Calculated properties

formula; space group; method; net spin moment [μB/atom]
MgSnN2; I41/amd; r2SCAN+rVV10; 0.00